Compound; System; Theory; Remark; Result
β-Si3N4 (0001) with surface densities of 6.0 nm⁻² for NH2 and 6.0 nm⁻² for NH; "surface N atom (bonded to 2 H and Si, and to Hf of the adsorbate; donating an H bond to N; 0.1 Å above the adsorbate-free surface's top heavy atom; one of 2 alike) beside the adsorbed product of the step Hf-N-H* + SiH2I2 → Hf-N-SiH2I* + HI (earlier: HfCl4 binds at N-H and loses Cl as HCl, then NH3 replaces the grafted group's Cl with NH2, releasing HCl (three times)), surface concentration Γ = 0.67 nm⁻²"; r2SCAN+rVV10; the product may have lower forms; "d_N-H 1.01 angstrom; d_N-Si 1.74 angstrom; N(surface)-Hf(adsorbate) bond distance 2.50 angstrom; H···N distance as donor D in D–H···N 2.30 angstrom"
surface of dried amorphous SiO2, with exposed Si atoms under strain and 1.4 free OH per square nanometre; N atom (bonded to 2 H and C, and to Si of the surface) of intact adsorbed BuNH2, surface concentration Γ = 0.69 nm⁻²; r2SCAN+rVV10; "one small patch, and a learned potential made the glass; the surface is metastable, as it has a lower form"; "d_N-H 1.02 angstrom; d_N-C 1.50 angstrom; bond length between adsorbate N and surface Si 1.89 angstrom; height along the surface normal, measured from the adsorbate-free slab's topmost heavy atom 0.2 angstrom"
Si(100)-(2×1), with one H on each dimer atom; "N atom (in C6H19AlN3; bonded to H, 2 C and Al) of reacted Al(NMe2)3 (turned into C6H19AlN3 (with H from the slab, on Si)), coverage 0.85 per nm²"; r2SCAN+rVV10; other products may be lower; "d_N-H 1.02 angstrom; d_N-C 1.48 angstrom; d_N-Al 2.02 angstrom; height along the surface normal, measured from the adsorbate-free slab's topmost heavy atom 3.0 angstrom"
clean (111) surface of copper; N atom (bonded to 2 H and N, and to Cu of the surface) of intact adsorbed MeNHNH2, surface concentration Γ = 1.14 nm⁻²; r2SCAN+rVV10; -; "d_N-H 1.02 angstrom; internuclear distance of the nitrogen-nitrogen bond 1.45 angstrom; bond length between adsorbate N and surface Cu 2.14 angstrom; height along the surface normal, measured from the adsorbate-free slab's topmost heavy atom 2.1 angstrom"